Na1 O4 Se1 [P1̄] / PBEsol (remark: doubtful) / hole effective mass mh* harmonically averaged over directions 7.602 m₀
dipotassium peroxide [Cmce], -0.75% axial strain in the [100] direction / LDA (remark: doubtful) / hole effective mass mh* harmonically averaged over directions 3.528 m₀
ordered Sr₀.₈Ba₀.₂S [I4/mmm] / r2SCAN / hole effective mass mh* harmonically averaged over directions 0.577 m₀ / G_VRH 32.41 GPa / polycrystalline Young's modulus (Hill) 80.03 GPa / C11 91.01 GPa / C12 41.32 GPa
O7 P4 Se1 [P1̄], 2 GPa / r²SCAN+D3(BJ) (remark: doubtful) / hole effective mass mh* harmonically averaged over directions 3.442 m₀
Si2HCl5 [P21/c], +2.4% uniaxial strain along [001] / LDA / hole effective mass mh* harmonically averaged over directions 3.294 m₀
Cd2Pb3S3Se2 [R-3m] / mTASK / hole effective mass mh* harmonically averaged over directions 0.614 m₀ / median photon energy of the optical transitions 4.541 eV
MgSi2O5 [Cmcm] / LDA / hole effective mass mh* harmonically averaged over directions 2.646 m₀
AuGaSe2 [Ibam] / LDA (remark: doubtful) / hole effective mass mh* harmonically averaged over directions 0.210 m₀
ordered RbKAgAs₀.₅P₀.₅ [P1], P1 ordered phase, 67% dissimilar pairs / PBEsol (remark: doubtful) / hole effective mass mh* harmonically averaged over directions 2.644 m₀
Ba3 Hf2 O7 [I4/mmm] / r2SCAN (remark: doubtful) / hole effective mass mh* harmonically averaged over directions 1.457 m₀
O6 Sc1 Sn2 Ta1 [Fm3̄m] / r2SCAN / hole effective mass mh* harmonically averaged over directions 0.412 m₀ / median photon energy of the optical transitions 5.606 eV
C₁₂H₁₂Se₄ [C2/m], 4.5 GPa / r2SCAN (remark: doubtful) / hole effective mass mh* harmonically averaged over directions 0.661 m₀